Calculated properties

Formula; Symmetry; Case; Theory; Remark; Result
tetragonal B2AsP; P-4m2; -; r2SCAN; -; formation energy from the elements -0.28 eV/atom
tetragonal Tl2SrTe2; P4/nmm; -; rev-vdW-DF2; -; theoretical E_gap 0.10 eV
trigonal Rb2Au5In8; P-3m1; -; r2SCAN; -; magnetic moment per atom 0.00 μB/atom
monoclinic Rb2CuZnSiAs3; Pm; -; r2SCAN; -; theoretical Kane parameter E_p for the transition across the lowest direct bandgap 0.00 eV
AgZn3; P-6m2; -; r2SCAN; -; "rms group velocity of electrons at the Fermi energy 12.41 10⁵ m/s; ħω_p,a 7.79 eV; plasma frequency ω_p along b 7.79 eV; c-axis plasma frequency 8.30 eV"
hexagonal Ra3PbO; P63/mmc; temperature: 300, bands: hse06, doping: 20; r2SCAN's bands fitted to HSE06's (with spin-orbit coupling); -; HSE06+SOC band gap of the bands used (negative for band overlap) 0.10 eV
monoclinic Li2MgTa2Nb2O8; P2/m; -; r2SCAN; -; bulk modulus K 177 GPa
tetragonal NaHoF4 (sodium holmium fluoride); I41/a; -; r2SCAN0; 4f levels left out; theoretical E_gap 10.52 eV
orthorhombic La6TiRu2N9; Immm; -; r2SCAN; -; volume 15.5 Å³ per atom
orthorhombic Li3CaMgGe4; Amm2; -; r2SCAN; -; "rigidity modulus 29 GPa; E-modulus 71 GPa"
tetragonal HgZnSnS4; I-4; -; TASK; -; theoretical TASK band gap indirectness (E_dir − E_g) 0.00 eV
monoclinic SrMn4Be10As10; C2/m; temperature: 300; r2SCAN; -; "4-phonon to total scattering rate ratio for heat-carrying modes (phonon BTE, r2SCAN, 300 K) 16.7 %; Λ_50 at 300 K (phonon BTE, r2SCAN) 17.5 nm"